Simulation summary

| Compound | Symmetry | Case | Functional | Remark | Result |
|---|---|---|---|---|---|
| wurtzite AlN | P63mc | C on Al's site, charge -2, spin 1/2, about Cs symmetry, nucleus: Al with 4 N at 1.88 to 1.95 Å, 3.15 Å from the atom with the most spin, mean of 2 alike | r2SCAN on HSE06 geometries | this charge is never the stable one; the isotropic part lacks core polarization | ²⁷Al isotropic hyperfine coupling constant 45.9 MHz; b(²⁷Al) = (A_∥ − A_iso)/2 2.68 MHz |
| bond scission in Ta(NH)Cl4* to give TaCl4* and NH* on the N-terminated ε-TaN(10-11) slab | - | - | harmonic transition-state theory on r2SCAN+rVV10//rev-vdW-DF2 | the same calculation in rev-vdW-DF2 missed its lab check on barriers; the barrier may be far too high, as the path may not begin at the reactant's lowest pose | log10 of the reverse rate constant in s⁻¹ at 300 °C, per site at unit coverages -6.6 |
| 3C-silicon carbide | - | manganese dopant on a carbon site, defect charge +1, 2S = 2, off-center Mn (vacancy-interstitial-like geometry), n_def = 1×10²⁰ cm⁻³, phonon-carrier scattering not included | HSE06 (partly with r2SCAN force constants) + T-matrix and Boltzmann transport | the same calculation in r2SCAN missed its lab check on dopants that give free carriers; the defect's scattering is probably a little low; leaves out scattering by the defect's spin or reorientation; may not be converged in the phonon mesh; from a small supercell, whose images affect the defect strongly | κ_L (300 K, defect IFC perturbation only) 230 W/m-K |
| surface decomposition of SiCl3I* to SiCl3* + I* on the Si termination of NbSi2(10-12) | - | - | harmonic transition-state theory on rev-vdW-DF2 | this method missed its lab check on barriers | log10(k_f/s⁻¹) at 200 °C 10.3; log10(k_f/s⁻¹) at 300 °C 10.7; log10(k_f/s⁻¹) at 400 °C 11.0; log10 of the reverse rate constant in s⁻¹ at 300 °C, per site at unit coverages -1.8; log10 γ at 300 °C, γ = reaction probability per gas-surface collision -1.3 |
| dissociation of OCH3 into HCHO and H in the gas phase | - | parent molecule: methoxy radical | CCSD(T)//ωB97X-D3(BJ) | not checked against measurements | bond cleavage energy at 0 K 0.85 eV |
| gas-phase dissociation AlH3(SMe2)⁺ → AlH2(SMe2) + H⁺ | - | - | ωB97M-V//ωB97X-D3(BJ) | not checked against measurements | reaction energy for dissociation at 0 K 8.36 eV |
| OH-terminated a-SiO2, 4.1 OH/nm² | - | etch step (*O)3SiF + H2O(g) → (*O)2SiF(OH) + *OH (H2O breaking the Si-O back bond), 1.45 nm² cell, Si site starting with one 1.58 Å bond to F and 1.60, 1.61 and 1.64 Å bonds to O | ωB97M-V//r2SCAN+rVV10 with a CCSD(T) cluster correction | r2SCAN+rVV10 missed its lab check on barriers; a higher saddle may lie on the way; one patch of a glass that a learned potential made; one site of one small amorphous model; the reference surface relaxed to a lower form; the surface is metastable, as it has a lower form | activation energy E_a, referenced to the adsorbed state 1.48 eV; energy of the transition state relative to the isolated reactants 0.87 eV; barrier height for the reverse reaction 2.13 eV |
| an O vacancy with added 2 H near the interface of amorphous HfO2 on amorphous InGa3Zn2O8 | - | 2.0 Å into the amorphous HfO2 from interface 1 | HISS | one site in one model; includes a wider rearrangement of the stack; a lower structure may be missing; the passivant doesn't stay bonded at the defect; not checked against measurements | E_b relative to 2 free H atoms (positive if bound), E_F at the VBM of a-InGa3Zn2O8 12.43 eV; energy required to remove 2 H as free atoms, with E_F at the mid-gap of amorphous InGa3Zn2O8 8.62 eV; E_b relative to 2 free H atoms (positive if bound), E_F at the CBM of a-InGa3Zn2O8 4.81 eV |
| gas-phase ion-pair formation e⁻ + BMe2(OiPr) → BMe2⁺ + OiPr⁻ + e⁻ | - | - | CCSD(T)//ωB97X-D3(BJ) | not checked against measurements | 0 K thermochemical threshold energy 10.22 eV |
| the Σ29 (520)[001] symmetric tilt grain boundary in fcc Al | - | - | r2SCAN meta-GGA | this method missed its lab check | grain boundary energy 0.687 J m⁻²; area-normalized excess volume 0.50 Å |
| gas-phase dissociative ionization e⁻ + GaMe2(NSi2H6) → GaMe2 + NSi2H6⁺ (rearranged) + 2 e⁻ | - | - | r2SCAN-D4//ωB97X-D3(BJ) | not checked against measurements | 0 K thermochemical threshold energy 10.07 eV |
| diamond cubic Si | Fd-3m | interstitial H, charge -1, C3v symmetry, local vibrational mode: the highest of 2, mainly a stretch of Si-H | r2SCAN meta-GGA | may depend on the cell's size and k-points; rough, as the stretch pulls hard on its neighbours | harmonic vibrational wavenumber 1109 cm-1; harmonic frequency with the defect's H replaced by D 794 cm-1 |
| gaseous Mg(OMe)2 | - | name: dimethoxomagnesium | binary-encounter-Bethe (BEB) theory on Hartree-Fock orbitals with an ωB97M-V threshold | not checked against measurements | total electron-impact ionization cross section at 10 eV 0.0995 Å²; total electron-impact ionization cross section at 12 eV 0.704 Å²; total electron-impact ionization cross section at 15 eV 1.81 Å²; total electron-impact ionization cross section at 20 eV 4.19 Å²; total electron-impact ionization cross section at 30 eV 7.80 Å²; total electron-impact ionization cross section at 50 eV 10.9 Å² |
| hexagonal indium(III) nitride | P6_3mc | intrinsic I_1 fault on the (0001) plane, at a hole carrier density n_h of 10×10^20 cm^-3 | r2SCAN meta-GGA | not checked against measurements | planar fault energy 41.1 mJ/m² |
| ferroelectric LN | R3c | phosphorus dopant on a niobium site | r2SCAN with HSE06 band edges | a further charge may be stable | highest stable charge q 4 e; lowest stable charge state 0.00 e |
| the transition state of the gas-phase reaction CoCp(CO) + cyclo[NHSiH2NHSiH2] → CoH(cyclo[NSiH2NHSiH2])Cp(CO) | - | singlet path; second reactant: a molecular model of a silazane ring of two Si; surface modeled: silicon nitride | ωB97X-D3(BJ) | - | interatomic distance R(H-N) of the cleaving bond 1.54 Å; MBO(H–N) for the breaking bond 0.17; incipient Co–H bond distance 1.45 Å; Mayer bond order of the forming Co-H bond 0.70; incipient Co–N bond distance 1.90 Å; Mayer bond order of the forming Co-N bond 0.66 |
| gaseous YH2(OH) | - | name: dihydrido(hydroxo)yttrium | ωB97M-V without VV10//ωB97X-D3(BJ) | not checked against measurements | mean static electronic polarisability 7.78 Å3 |
| reaction RuO(dmbd)* → Ru(dmbd)* + O* on Ru(10-15) | - | dmbd: 2,3-dimethylbutadiene | harmonic transition-state theory on optB88-vdW//rev-vdW-DF2 | the same calculation in rev-vdW-DF2 missed its lab check on barriers; the barrier may be too low, as DFT didn't follow the whole path | log10(k_f/s⁻¹) at 200 °C 9.1; log10(k_f/s⁻¹) at 300 °C 9.8; log10(k_f/s⁻¹) at 400 °C 10.3; log10 of the reverse rate constant in s⁻¹ at 300 °C, per site at unit coverages 5.6 |
| NbBr5 + N2H4 → Nb(NH2NH)Br4 + HBr protolysis transition state in the gas phase | - | step 2 of the 2-step singlet mechanism | ωB97X-D3(BJ) | - | Nb–Br separation for the bond that undergoes scission in the reaction 4.36 Å; Mayer bond index of the Nb-Br bond that the reaction cleaves 0.04; H–N separation for the bond that undergoes scission in the reaction 1.32 Å; Mayer bond index of the H-N bond that the reaction cleaves 0.35; Nb–N separation for the bond created by the reaction 2.09 Å; Mayer bond order of the new Nb–N bond made by the reaction 1.34 |
| bare W(110) | - | reaction MoCl5 → MoCl4* + Cl* at a full inhibitor layer of aniline (bound by aniline → C6H6N* + ½ H2; 2.0 per nm²), 1.48 nm² cell, gas at 10 Pa | transition-state theory on r2SCAN+rVV10 | not checked against measurements; an unconfirmed saddle; other bonds change too; with estimated vibrations | common logarithm of the rate coefficient for the reverse process (per second) at 400 °C 10.7; log10 of the reactive sticking probability at 400 °C 0.0 |
| o-Hf0.5Zr0.5O2 (Pca2₁, polar) | - | (001)-oriented film, ε = +3% (biaxial), one Hf16Zr16O64 special quasirandom structure, monodomain, x1 along the long cell axis, x3 along P referenced to fluorite | DFT-LDA | not checked against measurements | d33,f along the film normal -7.46 pm/V |
| amorphous InGaZnO4 | - | In atom (neighbours O at 2.05, 2.07, 2.10, 2.28 and 2.48 Å; nearest metal Zn at 3.26 Å; 3.89 Å from the defect) at an O vacancy (charge +1; the missing O was bonded to 1 Ga and 3 Zn; nearest metals Zn at 1.8 Å, Zn at 1.9 Å, Zn at 2.6 Å, Ga at 3.0 Å and In at 3.4 Å) | LAK on r2SCAN geometries | a learned potential made the glass; this form is never the stable one in HSE06 | l = 0 component of the spin population in the atom's PAW augmentation sphere 0.001 electrons; p-orbital spin population in the atom's PAW sphere -0.001 electrons; atomic d spin population ρ_d within the PAW radius 0.000 electrons |
| amorphous Al2O3 with 7.2 OH per nm² | - | reaction O-H* + MoO2Br2 → O-MoO2Br* + HBr at a full inhibitor layer of acetic acid (bound by AcOH + OH* → C2H3O2* + H2O; 5.4 per nm²), 1.11 nm² cell, gas at 10 Pa | transition-state theory on r2SCAN+rVV10 | not checked against measurements; one patch of a glass that a learned potential made; the reference layer relaxed to a lower form; the slab has a lower form; with estimated vibrations | base-10 logarithm of the per-site net rate in s⁻¹ at 250 °C, assuming no competing reactions -8.3; base-10 logarithm of the per-site net rate in s⁻¹ at 400 °C, assuming no competing reactions -6.6; base-10 logarithm of the per-site net rate in s⁻¹ at 550 °C, assuming no competing reactions -5.5 |
| the gas-phase reaction MgCl(OSiMe3) → MgCl + OSiMe3 | - | - | PBE0-D3(BJ) | - | d(Mg-O) to the leaving ligand in the reactant 1.775 Å; Wiberg-Mayer bond order to the leaving group (total) 0.29; k_rel (relaxed force constant) of the bond undergoing dissociation 351 N/m; Bader charge of the leaving ligand in the reactant -0.87 e; vertical electronic dissociation energy (unrelaxed fragments) 465 kJ/mol |
| amorphous HfO2 on amorphous SiO2 | - | Hf atom (bonded to 6 O at 1.94 to 2.27 Å; 3.5 Å from the defect's centre; 1.2 Å into the amorphous HfO2 from the interface) at interstitial H (charge +1; 4.6 Å into the amorphous HfO2 from the interface) in a stack | HSE06 ΔSCF | atoms' shifts narrowly missed their lab check; one small model of the interface; the frozen core made Hf's shifts 21% too large in test molecules | Hf 4f binding energy shift with respect to the same atom without the defect 0.28 eV |
| bare molybdenum(110) | - | reaction MoCl5 → MoCl4* + Cl* at a full inhibitor layer of acetic acid (bound by AcOH → C2H3O* + O* + ½ H2; 3.9 per nm²), less one molecule per cell,, 1.54 nm² surface unit cell, gas-phase pressure of 10 Pa | transition-state theory on r2SCAN+rVV10 | not checked against measurements; an upper limit; the inhibitors move aside, over an unknown barrier; with estimated vibrations | base-10 logarithm of the per-site net rate in s⁻¹ at 250 °C, assuming no competing reactions 4.1; base-10 logarithm of the per-site net rate in s⁻¹ at 400 °C, assuming no competing reactions 4.1; base-10 logarithm of the per-site net rate in s⁻¹ at 550 °C, assuming no competing reactions 4.0 |
| the gas-phase ion-pair formation e⁻ + Ti(NH2)(NMe2) → Ti(NH2)⁺ + NMe2⁻ + e⁻ | - | - | r2SCAN-D4//ωB97X-D3(BJ) | not checked against measurements; a structure keeps a stray imaginary mode | 0 K thermochemical threshold energy 9.49 eV |
| tetragonal Lu2Ni2In | P4/mbm | after r2SCAN structural relaxation | HSE06 + Boltzmann transport with a constant mean free path | the same calculation in r2SCAN missed its lab check | ordinary Hall coefficient R_0 at 295 K in a weak field parallel to a (negative for electron-like carriers) -1.36 ×10⁻¹⁰ m³/C; ordinary weak-field Hall coefficient at 295 K with the field along the c axis (negative for electron-like carriers) 1.05 ×10⁻¹⁰ m³/C; direction-averaged initial slope dρ_H/dB of the ordinary Hall resistivity at 295 K (negative if electron-like) -0.560 ×10⁻¹⁰ m³/C |
| monoclinic hafnia | - | tin dopant on a hafnium site, charge-neutral | DFT (PBEsol) | - | shortest Sn–O interatomic distance 2.04 Å; bond-stretching force constant k between Sn and its nearest O neighbor 8.4 eV/Å²; d(Sn–O) for the 2nd closest O atom 2.05 Å; Sn–O stretching force constant for the 2nd nearest O atom 7.5 eV/Å²; Sn–O distance (3rd to 4th nearest O atoms) 2.12 Å; Sn–O stretching force constant for the 3rd to 4th nearest O atoms 4.8 eV/Å² |
| gaseous InMeF2 | - | name: difluoro(methyl)indium | ωB97M-V//ωB97X-D3(BJ) | - | C 2p contribution to the orbital from which the electron is removed in vertical ionisation 51 %; F 2p contribution to the orbital from which the electron is removed in vertical ionisation 31 %; In 5s contribution to the orbital from which the electron is removed in vertical ionisation 7 %; r_rms of the orbital vacated on vertical ionisation 1.9 Å |
| reaction Cu(cyclo[CH2CH2CHCHCH2CHCHCH])(hfac)* → Cu(hfac)* + cyclo[CH2CH2CHCHCH2CHCHCH]* on Cu(111) | - | hfac: hexafluoroacetylacetonate | harmonic transition-state theory on r2SCAN+rVV10//rev-vdW-DF2 | the same calculation in rev-vdW-DF2 missed its lab check on barriers; no saddle, as the path falls straight to the products | log10(k_f/s⁻¹) at 200 °C 11.2; log10(k_f/s⁻¹) at 300 °C 11.6; log10(k_f/s⁻¹) at 400 °C 11.9; log10 of the reverse rate constant in s⁻¹ at 300 °C, per site at unit coverages 13.1 |
| the reaction CNC(CH3)NCHO* + O* → CNC(CH3)NCO* + OH* on Ir(111) | - | - | optB88-vdW//rev-vdW-DF2 | not checked against measurements | surface reaction energy ΔE, each adsorbate in its own cell 0.06 eV |